Simulation summary

- ScAl2N3 (P3m1), under biaxial strain of +2% in the (0001) plane: DFT-PBEsol elastic strain energy 10.32 meV atom⁻¹, mean biaxial stress (tension positive) 6.991 GPa